Calculated properties

Cr$_{4}$Mn intermetallic [C2/m, No. 12] was studied in r²SCAN, where its ⟨q$_{Bader}$⟩(Cr) equals 0.02 e and its ⟨q$_{Bader}$⟩(Mn) equals -0.10 e. tantalum sulfide (Ta$_{6}$S) [C2/c, No. 15] was studied in r²SCAN, where its ⟨q$_{Bader}$⟩(Ta) equals 0.28 e and its ⟨q$_{Bader}$⟩(S) equals -1.65 e. USeI [Pmmn, No. 59] was studied in r2SCAN+rVV10, where its ⟨q$_{Bader}$⟩(U) equals 1.85 e, its ⟨q$_{Bader}$⟩(Se) equals -1.22 e and its ⟨q$_{Bader}$⟩(I) equals -0.63 e. Within r2SCAN+rVV10, C$_{5}$H$_{5}$BrCuIN$_{2}$ [P2$_{1}$/c, No. 14] is found to have a ⟨q$_{Bader}$⟩(Cu) of 0.46 e, a ⟨q$_{Bader}$⟩(C) of 0.30 e, a ⟨q$_{Bader}$⟩(N) of -1.29 e, a ⟨q$_{Bader}$⟩(H) of 0.23 e, a ⟨q$_{Bader}$⟩(I) of -0.46 e and a ⟨q$_{Bader}$⟩(Br) of -0.08 e. Within r²SCAN, BaPt(PO$_{4}$)$_{2}$ [C2/m, No. 12] is found to have a ⟨q$_{Bader}$⟩(Ba) of 1.72 e, a ⟨q$_{Bader}$⟩(Pt) of 1.84 e, a ⟨q$_{Bader}$⟩(P) of 3.86 e and a ⟨q$_{Bader}$⟩(O) of -1.41 e. thallium scandium protactinium sulfide (Tl$_{3}$Sc$_{3}$PaS$_{8}$) [R$\bar{3}$m, No. 166] was studied in r2SCAN+rVV10, where its ⟨q$_{Bader}$⟩(Tl) equals 0.63 e, its ⟨q$_{Bader}$⟩(Sc) equals 1.87 e, its ⟨q$_{Bader}$⟩(Pa) equals 2.22 e and its ⟨q$_{Bader}$⟩(S) equals -1.21 e. La4AuAl12 [Im-3m] was studied in r²SCAN, where its ⟨q$_{Bader}$⟩(La) equals 1.08 e, its ⟨q$_{Bader}$⟩(Au) equals -2.41 e and its ⟨q$_{Bader}$⟩(Al) equals -0.16 e. LaPdAuZn intermetallic [R3m, No. 160] was studied in r²SCAN, where its ⟨q$_{Bader}$⟩(La) equals 1.61 e, its ⟨q$_{Bader}$⟩(Pd) equals -0.85 e, its ⟨q$_{Bader}$⟩(Au) equals -1.03 e and its ⟨q$_{Bader}$⟩(Zn) equals 0.27 e. La2MnPd4Ge3 [P-4m2] was studied in r²SCAN, where its ⟨q$_{Bader}$⟩(La) equals 1.59 e, its ⟨q$_{Bader}$⟩(Mn) equals 0.66 e, its ⟨q$_{Bader}$⟩(Pd) equals -0.84 e and its ⟨q$_{Bader}$⟩(Ge) equals -0.16 e. Within r2SCAN+rVV10, chromium titanium telluride (CrTiTe$_{4}$) [P2/m, No. 10] is found to have a ⟨q$_{Bader}$⟩(Cr) of 0.96 e, a ⟨q$_{Bader}$⟩(Ti) of 1.49 e and a ⟨q$_{Bader}$⟩(Te) of -0.61 e. Within r²SCAN, Pd$_{2}$ZnAl intermetallic [P4/mmm, No. 123] is found to have a ⟨q$_{Bader}$⟩(Pd) of -1.18 e, a ⟨q$_{Bader}$⟩(Zn) of 0.44 e and a ⟨q$_{Bader}$⟩(Al) of 1.92 e. manganese chromium selenide (Mn$_{3}$CrSe$_{8}$) [R$\bar{3}$m, No. 166] was studied in r2SCAN+rVV10, where its ⟨q$_{Bader}$⟩(Mn) equals 1.14 e, its ⟨q$_{Bader}$⟩(Cr) equals 1.22 e and its ⟨q$_{Bader}$⟩(Se) equals -0.58 e. sodium trisilicate [C2/c, No. 15] was studied in r²SCAN, where its ⟨q$_{Bader}$⟩(Na) equals 0.89 e, its ⟨q$_{Bader}$⟩(Si) equals 3.34 e and its ⟨q$_{Bader}$⟩(O) equals -1.68 e. Ag4Hg3Sn2Se9 [P1] was studied in r2SCAN+rVV10, where its ⟨q$_{Bader}$⟩(Ag) equals 0.33 e, its ⟨q$_{Bader}$⟩(Hg) equals 0.40 e, its ⟨q$_{Bader}$⟩(Sn) equals 1.25 e and its ⟨q$_{Bader}$⟩(Se) equals -0.56 e. Nb$_{6}$CoGa$_{2}$ intermetallic [P$\bar{6}$2m, No. 189] was studied in r²SCAN, where its ⟨q$_{Bader}$⟩(Nb) equals 0.63 e, its ⟨q$_{Bader}$⟩(Co) equals -1.50 e and its ⟨q$_{Bader}$⟩(Ga) equals -1.14 e. Within r²SCAN, VNiZn$_{2}$ intermetallic [P4/mmm, No. 123] is found to have a ⟨q$_{Bader}$⟩(V) of 0.60 e, a ⟨q$_{Bader}$⟩(Ni) of -0.26 e and a ⟨q$_{Bader}$⟩(Zn) of -0.17 e.